First-principles data

thermal ALD of Ir on Ir(211) from Ir(acac)(CO)2, then O2, then H2, doses: 10 Pa for 2 s then 100 Pa for 10 s then 100 Pa for 10 s, with 5 s purges, acac: acetylacetonate / a mean-field microkinetic model on rev-vdW-DF2 (worse than guessing on published processes) (remark: this model missed its lab check; every site acts as a step edge in the model; the precursor already loosens a ligand as it lands; the model has no sink for the precursor's carbon, so any that stays limits growth; self-limited growth) / net Ir atom uptake per ALD cycle at 200 °C: 4.5 atoms/nm² / net Ir atom uptake per ALD cycle at 300 °C: 4.3 atoms/nm²